Computed values

[DFT-LDA] TaWSn₂S₈ (space group Pmm2) (remark: doubtful: it includes the strain energy of another functional's geometry): E_form = -0.53 eV/atom
[r2SCAN meta-GGA] In₃GaAs₂Sb₂ (space group Cm): E_form = -0.30 eV/atom
[PBE+D3(BJ)] ScSb₃SeTe₅ (space group Pm): E_form = -0.43 eV/atom
[DFT (PBE)] Li₂InAlTe₄ (space group I4̄) (remark: doubtful: it includes the strain energy of another functional's geometry): E_form = -0.67 eV/atom
[DFT (PBEsol)] PtMoSe₂Te₂ (space group P3m1) (remark: doubtful: it includes the strain energy of another functional's geometry): E_form = -0.13 eV/atom
[MACE-MPA-0 (machine-learned potential)] ScAl₄BN₆ (space group P3m1): E_form = -1.21 eV/atom
[PET-OMat-S (machine-learned potential)] B₆N₅Sb (space group R32) (remark: doubtful: it includes the strain energy of another functional's geometry): E_form = -0.32 eV/atom
[DFT (PBE)] W3MoS8 (space group P-6m2) (remark: doubtful: it includes the strain energy of another functional's geometry): E_form = -0.86 eV/atom
[DFT (PBEsol)] Na₂Mg₂CTe (space group Pmm2): E_form = 0.10 eV/atom
[SevenNet-0 (machine-learned potential)] B2 AgGd (space group Pm-3m): E_form = -0.32 eV/atom
[PBE+U] Cs₂Mn₂Pb₂O₇ (space group P3̄m1): E_form = -1.65 eV/atom
[SevenNet-l3i5 (machine-learned potential)] Mg₂Zr₃O₈ (space group P6₃mc): E_form = -3.04 eV/atom